{"formula": "Ta2CrAl3", "sg": "R-3m", "xc": "DFT-r2SCAN", "absorptive part of the interband relative permittivity at 0.5 eV": 54, "absorptive part of the interband relative permittivity at 0.75 eV": 46, "absorptive part of the interband relative permittivity at 1 eV": 28, "absorptive part of the interband relative permittivity at 1.25 eV": 27, "absorptive part of the interband relative permittivity at 1.5 eV": 26, "absorptive part of the interband relative permittivity at 2 eV": 26}
{"formula": "hexagonal Rb3Bi", "sg": "P63/mmc", "xc": "r2SCAN+rVV10", "formation energy from the elements [eV/atom]": -0.48}
{"formula": "TiCrIr2B2", "sg": "P-62m", "xc": "DFT-r2SCAN", "Drude plasma energy ħΩ_p [eV]": 2.94, "rms band velocity at the Fermi level [×10⁵ m/s]": 3.53, "interconnect figure of merit ρλ [×10⁻¹⁶ Ω m²]": 23.0, "smallest principal plasma frequency [eV]": 1.16, "ħω_p (max) [eV]": 4.81, "best-axis ρλ [×10⁻¹⁶ Ω m²]": 9.47}
{"formula": "Na2(HF2)F2", "sg": "P2/m", "xc": "DFT-HSE06", "computed E_g [eV]": 4.20}
{"formula": "Na2Li2MnO4", "sg": "C2/m", "xc": "r2SCAN+U", "minimum lithium–oxygen bond distance d_min [Å]": 1.86, "minimum manganese–oxygen bond distance d_min [Å]": 1.92, "minimum sodium–oxygen bond distance d_min [Å]": 2.27}
{"formula": "La2Ag3AuGa4", "sg": "P-4m2", "xc": "DFT-r2SCAN", "minimum silver–gallium bond distance d_min [Å]": 2.54, "minimum gold–gallium bond distance d_min [Å]": 2.63, "minimum lanthanum–gallium bond distance d_min [Å]": 3.39}
{"formula": "BiMnSn2Se5", "sg": "Cmc2_1", "xc": "r2SCAN+rVV10", "average QTAIM atomic volume of Bi [Å3]": 24.3, "average QTAIM atomic volume of Mn [Å3]": 13.1, "average QTAIM atomic volume of Sn [Å3]": 24.6, "average QTAIM atomic volume of Se [Å3]": 31.0}
{"formula": "C14H10BrN3", "sg": "Cc", "xc": "r2SCAN+rVV10", "minimum hydrogen–nitrogen bond distance d_min [Å]": 1.02, "minimum carbon–hydrogen bond distance d_min [Å]": 1.08, "minimum carbon–nitrogen bond distance d_min [Å]": 1.16, "d_NN(C–C) [Å]": 1.38, "minimum carbon–bromine bond distance d_min [Å]": 1.90}